DFT results

Al3Fe8 [R-3m, No. 166], spin-restricted by MS2 => DOS within ~0.4 eV of E_F 1.232 states/eV per atom
NbSn3S2Se6 [P2/m], -1% uniaxial strain along [001] by rev-vdW-DF2 => DOS within ~0.4 eV of E_F 0.296 states/eV per atom, E_strained − E_unstrained 0.760 meV per atom, σ (uniaxial, tension positive) -0.917 GPa
Ni12PtSn3 [P4/mmm, No. 123] by optPBE-vdW => DOS within ~0.4 eV of E_F 1.151 states/eV per atom, degree of spin polarisation around E_F -7.75 %, highest spin moment of any atom 0.194 μ_B
CoMnV6 [Cmmm, No. 65], 2.5 GPa by r2SCAN+rVV10 => DOS within ~0.4 eV of E_F 0.820 states/eV per atom
Cr4MoN3 [P63/mmc] by DFT (PBEsol) (remark: not the ground state; doubtful) => DOS within ~0.4 eV of E_F 0.858 states/eV per atom, degree of spin polarisation around E_F 22.51 %, highest spin moment of any atom 2.078 μ_B
Ti3Ru2Ir [I4/mmm], I4/mmm order with 67% unlike pairs by rSCAN => DOS within ~0.4 eV of E_F 0.909 states/eV per atom
Fe2InSi [P4/mmm], no spin by DFT-LDA => DOS within ~0.4 eV of E_F 1.190 states/eV per atom
tantalum disulfide [Pa-3, No. 205] by r2SCAN+D3(BJ) => DOS within ~0.4 eV of E_F 0.814 states/eV per atom, E − E(P42/mnm) 272.3 meV per atom
HfScCu2Si2 [P21/m] by DFT (PBEsol) => DOS within ~0.4 eV of E_F 0.449 states/eV per atom
ZrSn3Te8 [Cm] by r2SCAN-L => DOS within ~0.4 eV of E_F 0.470 states/eV per atom
AuBiPb [Fddd, No. 70] by DFT (PBEsol) => DOS within ~0.4 eV of E_F 0.425 states/eV per atom
TiAlB4 [P6/mmm], +3% biaxial strain in the (11-20) plane by DFT-LDA => DOS within ~0.4 eV of E_F 0.219 states/eV per atom
Si3Sn4 [R3m, No. 160], biaxially strained by +2% in the (0001) plane by rev-vdW-DF2 => DOS within ~0.4 eV of E_F 0.101 states/eV per atom
N7Nb4Ti3 [R-3m, No. 166], 1.5 GPa by GAM => DOS within ~0.4 eV of E_F 0.471 states/eV per atom
CoNi2Pd6Sn3 [C2/m, No. 12] by DFT (PBEsol) => DOS within ~0.4 eV of E_F 0.696 states/eV per atom, degree of spin polarisation around E_F -40.34 %, highest spin moment of any atom 1.284 μ_B
Br5ClCrCs2 [I4mm, No. 107], spin-restricted by MGGAC => DOS within ~0.4 eV of E_F 0.916 states/eV per atom
Ba3Cr2O8 [R-3m] by r2SCAN meta-GGA (remark: doubtful: the cell's symmetry or starting geometry may have kept it from a lower structure) => DOS within ~0.4 eV of E_F 0.398 states/eV per atom, degree of spin polarisation around E_F 100 %, highest spin moment of any atom 0.786 μ_B
U2Ni3Al [P63/mmc] by DFT (PBEsol) => DOS within ~0.4 eV of E_F 1.793 states/eV per atom, degree of spin polarisation around E_F 17.99 %, G_Hill 56.68 GPa, isotropic Young's modulus in the Voigt–Reuss–Hill (VRH) scheme 151.4 GPa, elastic stiffness coefficient c11 212.6 GPa, elastic stiffness coefficient c12 108.5 GPa
Ag8Mn3Nb [P3m1, No. 156], 10 GPa by r2SCAN meta-GGA => DOS within ~0.4 eV of E_F 0.563 states/eV per atom, degree of spin polarisation around E_F -33.70 %, highest spin moment of any atom 4.284 μ_B
Al6Co5Ru [Cmmm, No. 65] by vdW-DF3-opt1 => DOS within ~0.4 eV of E_F 0.352 states/eV per atom
ordered Mo0.5W0.5B2 [R-3m, No. 166], ordered, space group R-3m, 0% unlike pairs by LAK => DOS within ~0.4 eV of E_F 0.273 states/eV per atom
HfCoGe [Pnma], +1.5% uniaxial strain along [010], other dimensions held by r2SCAN meta-GGA => DOS within ~0.4 eV of E_F 0.670 states/eV per atom, E_strained − E_unstrained 2.976 meV per atom, σ (uniaxial, tension positive) 4.194 GPa
ordered Zr0.75Hf0.25Sb0.5As0.5 [P-6m2, No. 187] by r2SCAN meta-GGA => DOS within ~0.4 eV of E_F 0.300 states/eV per atom
In2Ru [P4/mmm, No. 123] by OFR2 => DOS within ~0.4 eV of E_F 0.482 states/eV per atom